DFT results

## Na2O in Fm-3m
hybrid DFT (HSE06) results
calculated band gap E$_{g}$: 3.50 eV